Simulation summary

According to HSE06 hybrid DFT, Cd2 Hg1 Te4 Zn1 [Pmm2] has a cell volume per atom of 34 Å³/atom. According to PET-OMAD-S (machine-learned potential), Mo1 Ta1 W2 [Fm-3m] has a bulk modulus of 260 GPa.